First-principles data

α-cristobalite SiO₂(101) with 4.9 Si-CH₃ per nm², etch step (*O)3Si(CH3) + HCl(g) → (*O)2SiCl(CH3) + *OH (HCl breaking the Si-O back bond), cell area 1.63 nm²; r²SCAN+rVV10 (remark: charges from the smooth valence density); q_Bader(TS) summed over the atoms from the gas -0.09 e; total Bader charge of the gas-derived atoms in the adsorbed product state -0.07 e
bare monoclinic ZrO2(001), etch step *ZrF3 + HF(g) → *ZrF3-F + H (on 1 F) (HF splitting its H-F bond; once the site has reacted with 3 HF), 1.07 nm² cell; r²SCAN+rVV10 (remark: the surface is metastable, as it has a lower form; charges from the smooth valence density); q_Bader(TS) summed over the atoms from the gas -0.03 e